| crystal | case | method | remark | XPS chemical shift ΔEb of the O 1s level relative to its mean in the defect-free film [eV] |
|---|---|---|---|---|
| amorphous InGaZnO4 of low density (5.53 g/cm³) | O atom (neighbours Ga at 1.86 Å (which has 4 O), Zn at 1.86 Å (4 O), Ga at 1.90 Å (4 O)), defect-free, quenched sample 6 | LAK ΔSCF on r²SCAN geometries | not checked against measurements; a learned potential made the glass | -0.12 |